Calculated properties

HISS gives a Si dangling bond (backed by three C) with As in place of the Si near the interface of nitrided SiO2 on the polar faces of 4H-SiC (0.7 Å into the 4H-SiC from interface 1, the Si face, (0001), of 4H-SiC against nitrided SiO2) (remark: one site in one model; the same calculation in HSE06 missed its lab check) a +1/0 CTL referenced to the 4H-SiC VBM of 0.49 eV.